We ran DFT-r2SCAN on tetragonal Ba2VO4 [I4/mmm] and found that its max. atomic spin moment m_s is 0.975 Bohr magnetons.